r2SCAN on HSE06 geometries gives the point defect $\mathrm{Sn_{As}}$ in zinc blende gallium arsenide (charge 0, spin 1/2, about C1 symmetry, nucleus: As with 4 Ga at 2.43 to 2.46 Å, 4.09 Å from the atom with the most spin) (remark: probably depends on the cell's size; sensitive to the k-mesh; the isotropic part lacks core polarization; in a test radical the isotropic part was over 25% off the all-electron value) an isotropic hyperfine coupling to arsenic-75 of 9.76 MHz and a ⁷⁵As anisotropic HFCC (A∥ − A$_{iso}$)/2 of 10.7 MHz.
DFT-r2SCAN predicts that the $\mathrm{Sn_{Si}}$–$\mathrm{P_{Si}}$ center in alpha-quartz silica (net spin 1 μB at charge 0 and 0 μB at charge -1, in a metastable form at charge -1) (remark: such values missed their lab check) has a Franck–Condon relaxation energy in charge state 0 after a vertical transition from charge state -1 of 1.45 eV, a Huang–Rhys factor S for relaxation in charge state 0 from the geometry of charge state -1 of 57, an effective phonon energy ħΩ in charge state 0, along the 0/-1 configuration coordinate of 21 meV, a Franck–Condon relaxation energy in charge state -1 after a vertical transition from charge state 0 of 1.48 eV, a Huang–Rhys factor S for relaxation in charge state -1 from the geometry of charge state 0 of 54 and an effective phonon energy ħΩ in charge state -1, along the 0/-1 configuration coordinate of 22 meV.
DFT-r2SCAN predicts that the bound Cl–vacancy pair, with the vacancy on the W site, in tungsten mononitride (Pm-3m, #221) (Cl next to 3 W and 7 N, host N displaced off the lattice sites) has a Cl vibrational energy ħω (lowest of three modes, frozen host lattice) of 25 meV, a ħω_2 of Cl in the frozen host (ω$_{1}$ ≤ ω$_{2}$ ≤ ω$_{3}$) of 37 meV and a highest vibrational mode energy ħω of Cl (host atoms fixed) of 58 meV.
DFT-r2SCAN predicts that an In atom (neighbours O at 2.11, 2.15, 2.21 and 2.32 Å; H at 1.80 Å; nearest metal Zn at 3.01 Å; 1.8 Å from the defect) at an O vacancy holding two H (charge 0; as two H on metals; the missing O was bonded to 1 In and 3 Zn; nearest metals Zn at 1.9 Å, Zn at 2.0 Å, In at 2.1 Å, Zn at 2.7 Å and Zn at 2.9 Å) in amorphous In-Zn oxide (In:Zn = 1:2) (remark: not checked against measurements; a learned potential made the glass; with the core hole its sign may differ) has an In 1s BE shift (initial state only) vs. mean In BE of the defect-free film of 0.28 eV and an initial-state contribution to the In 1s binding energy shift, referenced to the same atom with no defect present of -0.21 eV.
TASK predicts that HfO$_{2}$/GaAs(110) with Ga_As near the interface (5.2 Å into the GaAs from interface 1, the upper (110) face of GaAs against HfO2, at a site bonded to 4 Ga) (remark: one site in one model; the same calculation in HSE06 missed its lab check) has a U_eff = E(q+1) + E(q−1) − 2E(q) at q = 0 of 0.47 eV and a U_eff = E(q+1) + E(q−1) − 2E(q) at q = -1 of 0.19 eV.
r2SCAN+rVV10 gives the reaction O-H* + WF6 → O-WF5* + HF (first ligand exchange) on (0001) face of β-Si$_{3}$N$_{4}$ bearing 6.0 OH and 6.0 NH per 100 Å² (1.50 nm² cell) (remark: one edge is a state of the slab's back) a calculated E$_{LUMO}$ − E$_{HOMO}$ of the thin slab before the step (surface states counted) of 4.63 eV, a calculated thin-slab band gap including surface states at the transition state of 1.08 eV and a calculated E$_{LUMO}$ − E$_{HOMO}$ of the thin slab after the step (surface states counted, any volatile product removed) of 1.51 eV.
harmonic transition-state theory on RPBE//rev-vdW-DF2 predicts that the reaction SiH3CH3* → CH3* + SiH3* on Si-terminated Mo3Si(110) precovered with 3.7 N(CH3)2 per nm² (1.35 nm² cell) (remark: the layer rearranges into a higher form than its reference, and a lower one may exist; the search may have missed a lower arrangement of the layer) has a log10 k$_{f}$(200 °C) in s⁻¹ of -6.1, a log10 k$_{f}$(300 °C) in s⁻¹ of -2.8, a log10 k$_{f}$(400 °C) in s⁻¹ of -0.5, a log10(k$_{rev}$/s⁻¹) at 300 °C, per site at unit coverages of 9.6 and a log10 γ (reaction probability per gas-phase collision with the surface, no blocking by the layer, 300 °C) of -17.2.
rev-vdW-DF2//r2SCAN+rVV10 predicts that the reaction N-Ga(NMe2)2* + NH3 → N-Ga(NH2)(NMe2)* + HNMe2 (co-reactant's ligand exchange; following N-H* + Ga(NMe2)3 → N-Ga(NMe2)2* + HNMe2; the grafted Ga is bonded to one NH and one NH2 of the surface) on GaN(10-10) passivated with one NH$_{2}$ group per top-layer Ga and one H atom per top-layer N (0.99 nm² cell) (remark: not checked against measurements) has a reactant adsorption energy (negative if bound) of -0.63 eV, an E(separated products) − E(separated reactants) of 0.72 eV, a reaction energy at the best site found, after byproduct desorption and relative to the separated reactants of -0.05 eV, a ΔE$_{rxn}$ from separated reactants to products still adsorbed on the surface of -0.18 eV and an energy cost of releasing the product molecule from the surface into the gas phase of 0.90 eV.
DFT-PBEsol gives wurtzite AlN co-doped with In (16.7% of cation sites) and Gd (16.7% of cation sites) (stress-free, one quasi-random Al32In8Gd8N48 cell, uniform polarization reversal through the layered hexagonal structure) (remark: the same calculation in r2SCAN+rVV10 missed its lab check; real films switch at far lower fields) an intrinsic E$_{c}$ from the steepest slope of the path (forward) of 26.1 MV/cm and an intrinsic coercive field from max. dE/dP along the path, backward switching of 26.8 MV/cm.
DFT-r2SCAN gives one added atom of sodium in titanium silicon carbide (P6$_{3}$/mmc, #194) (having taken the site of one Si, which it pushed off) a net Bader charge of sodium of 0.69 e, a Na magnetic moment of 0.08 μB, a defect relaxation volume of 17.1 Å3, a shortest sodium-titanium distance of 2.77 Å, a shortest sodium-silicon distance of 2.97 Å and a shortest sodium-carbon distance of 3.55 Å.
HSE06 on r2SCAN geometries predicts that an O atom (bonded to 4 In; 2.61 Å from the defect) at an O vacancy (charge +2; the missing O was bonded to 4 In; nearest metals In at 2.1 Å, In at 2.4 Å, In at 2.6 Å, In at 3.1 Å and In at 3.1 Å) in amorphous In-Zn oxide (In:Zn = 5:1) (remark: such values missed their lab check; a learned potential made the glass) has a ¹⁷O quadrupole coupling C_Q (eQV_zz/h) of -1.02 MHz.
r2SCAN-D4/SMD//B3LYP-D4 gives NH$_{3}$-mediated Ti–O bond hydrolysis in Ti(OH)$_{3}$–OTi(OH)$_{3}$ (TiO$_{2}$ cluster model) in water (3 further explicit waters, etchant at 1 mol/L, hydrolysis) (remark: this method missed its lab check; B3LYP-D4 and ωB97M-V disagree, so the saddle may be misplaced; the metal has fewer neighbors than in many solids, so may react far more easily than its film; the metal may hold too few waters; ωB97M-V's barriers on metals are below measured ones; forms with a further bridge, which can be much lower, were left out) a free energy of activation ΔG$_{act}$ (25 °C, max. rise from reactants or any prior minimum) of 33.9 kJ mol⁻¹ and a log10 of the per-bond transition state theory rate in s⁻¹ at 25 °C in 1 M etchant of 6.8.
DD-PBE0 gives an O vacancy capturing one H in amorphous In-Si-O (In:Si = 14:1) (remark: a learned potential made the glass; not checked against measurements) a SD over sites of the vacancy-filling reaction energy per H atom, H$_{2}$ gas as source, charge +2 before and +1 after filling, E$_{F}$ = E$_{CBM}$ of 0.26 eV.
HISS predicts that a Si dangling bond backed by three C near the nitrided SiO$_{2}$/4H-SiC interface on the polar faces (0.7 Å into the 4H-SiC from interface 1, the Si face, (0001), of 4H-SiC against nitrided SiO2, total charge 0, reaction: Si• + H2S → Si-SH + H) (remark: one path at one site in one model; the bonds that change differ from those named; not checked against measurements) has an E$_{IS}$ relative to neutral DB + H$_{2}$S(g) of 0.89 eV and a TS energy referenced to the separated reactants, neutral dangling bond and gas-phase H$_{2}$S of 1.05 eV.
DLPNO-CCSD(T)/CBS//B3LYP-D4 plus ωB97M-V/SMD solvation predicts that the breaking of the silicon-silicon bond in SiHF$_{2}$-SiH$_{3}$ (a molecular model of silicon) by the NH$_{2}$O⁻ ion in water (3 further explicit waters, etchant at 1 mol/L, associative path) (remark: this method missed its lab check) has a relative Gibbs energy of the post-reaction complex (25 °C, separated reactants as zero) of -165.0 kJ mol⁻¹.
r2SCAN-D4//ωB97X-D3(BJ) predicts that the gas-phase dissociation Te(NH2)(NEt2) → Te(NEt2) + NH2 (remark: not checked against measurements) has a bond dissociation energy (BDE) at 0 K of 1.97 eV.
ωB97M-V/SMD//B3LYP-D4 with no outer waters predicts that the formation of [Ta(C$_{2}$O$_{4}$)$_{2}$(OH)$_{2}$(H$_{2}$O)]⁻ and H$_{2}$O from [Ta(C$_{2}$O$_{4}$)(OH)$_{4}$]⁻ and C$_{2}$H$_{2}$O$_{4}$ in aqueous media (ligand, in any protonation state: oxalate) (remark: not checked against measurements, and ωB97M-V/SMD's mean absolute error on binding constants is 9.3 log units) has a log10 equilibrium constant (25 °C) of 6.1 and a standard reaction free energy ΔG° at 25 °C of -35.0 kJ mol⁻¹.
DFT-HSE06 predicts that O-deficient site (V_O) with added N close to the a-Al$_{2}$O$_{3}$/a-InGaZnO$_{4}$ interface (1.4 Å into the amorphous Al2O3 from interface 2) (remark: one site in one model; the passivant doesn't stay bonded at the defect) has a net spin magnetic moment in charge state +4 of 1 μB, a closest-neighbor bond length of the N atom, to O, charge state +4 of 1.308 Å, an IAO partial charge on N (charge state +4) of 0.14 e and a largest Hirshfeld atomic magnetic moment, on N, in charge state +4 of 0.65 μB.
HSE06 ΔSCF on r2SCAN geometries gives an In atom (with a share of the trapped electrons; neighbours O at 2.18, 2.25, 2.25 and 2.26 Å; nearest metal In at 3.08 Å; 1.91 Å from the defect) at an O vacancy with one H 3.8 Å away (charge -1; as H on metal; the missing O was bonded to 3 In; the metals nearest to the vacant site are In at 1.8 Å, In at 1.9 Å, In at 2.2 Å, In at 3.5 Å and In at 3.5 Å) in amorphous-phase In$_{2}$O$_{3}$ (remark: not checked against measurements; a learned potential made the glass; it may ionize in a larger cell; metals trap two of the electrons, and in HSE06 such forms are almost never as stable as charge +1; without the cell's charged background, about 0.2 eV higher per unit of positive charge) a XPS chemical shift ΔE$_{b}$ of the In 3d level relative to its mean in the defect-free film of -0.59 eV.
DFT-r2SCAN gives a Zn atom (with a share of the trapped electrons; neighbours O at 1.94, 2.12 and 2.13 Å; nearest metal Ga at 2.39 Å; 4.01 Å from the defect) at interstitial H (charge -1; as a hydroxyl; nearest metals Ga at 2.5 Å, Zn at 2.5 Å, Ga at 2.5 Å, Ga at 2.7 Å and Ga at 2.8 Å) in a-Ga-Zn-O (cation ratio Ga:Zn = 2:1) (remark: such values missed their lab check; a learned potential made the glass; metals trap two of the electrons; the sign means little, as η is near 1) a ⁶⁷Zn quadrupole coupling C_Q (eQV_zz/h) of -22.1 MHz and an asymmetry η$_{Q}$ of the quadrupole coupling tensor of 0.95.
rev-vdW-DF2 predicts that Ir in place of one Rh atom 2.2 Å below the stepped Rh(211) surface (remark: this method missed its lab check on pure metals) has a substitutional energy of Ir at the Rh site (μ_Ir and μ_Rh from the pure solids) of -0.07 eV and a segregation energy E$_{seg}$ with respect to the same type of site at a depth of 4.5 Å (negative if this site is favoured) of 0.01 eV.
DFT-HSE06 gives the point defect $\mathrm{Cu_{Ga}}$ in gallium aluminum antimonide GaAlSb$_{2}$ (P-4m2, #115) (an ordered alloy, with the pure elements as reservoirs) (remark: not checked against measurements) a formation energy ΔE$_{f}$ with the Fermi level at the center of the bandgap of 1.30 eV, a stable charge state q at midgap E$_{F}$ of -2 e, a defect formation energy at the valence band maximum (q = -1) of 1.92 eV and a defect formation energy at the valence band maximum (q = -2) of 2.39 eV.
PBEsol on r2SCAN geometries predicts that vacancy-mediated Hf diffusion in niobium nitride (P-6m2, #187) (on Nb's site, paired with a vacancy of Nb) (remark: the same calculation in r2SCAN missed its lab check) has a diffusion activation energy at constant vacancy concentration of 2.83 eV.
PBEsol ΔSCF on r2SCAN+rVV10 geometries gives a C atom (bonded to 3 H and C, and to Hf of the surface) of intact adsorbed AlMe2(OiPr) on HfO$_{2}$(-111) (monoclinic, fluorinated, F coverage 18.3 nm⁻²) (coverage 0.76 per nm²) (remark: not checked against measurements; the surface is metastable, as it has a lower form; a bond of the surface opens) a ΔE$_{B}$(C 1s) vs. C bonded to 3 H and C in AlMe2(OiPr)(g) of 1.90 eV.